First-principles data

La2 Rb2 Se6 U1 (space group No. 12) | r2SCAN+rVV10 | average Bader charge of Rb 0.81 e | average Bader charge of La 1.85 e | average Bader charge of U 2.01 e | average Bader charge of Se -1.22 e
RhPd5Zn6 (space group Cmmm) | r²SCAN | average Bader charge of Rh -0.54 e | average Bader charge of Pd -0.46 e | average Bader charge of Zn 0.48 e